Calculated properties

crystal	symmetry	system	theory	remark	surface energy [J/m²]
(010)-oriented orthorhombic Zn$_2$BaSb$_2$ surface	Pnma, orthorhombic	4.5 Å thin film	DFT (r2SCAN)	-	0.50
(10$\bar{1}$0)-oriented hexagonal Al$_3$CuIr$_2$Hf$_3$ surface	P$\bar{6}$2m, hexagonal	18.6 Å thin film	PET-OMat-S (machine-learned potential)	-	2.04
TiTa8	I4/mmm	(100) surface, 19.6 Å film	r2SCAN+SOC	doubtful: it includes the strain energy of another functional's geometry	2.72
(10$\bar{1}$1)-oriented rhombohedral Ni$_3$Rh$_2$ surface	R$\bar{3}$m, rhombohedral	6.7 Å thin film	hybrid DFT (HSE06)	doubtful: it includes the strain energy of another functional's geometry	2.08